MACE-MPA-0 (machine-learned potential) predicts that ZrAgGa2 in P4/mmm (remark: without LO-TO splitting) has a highest zone-center phonon of 180 cm-1.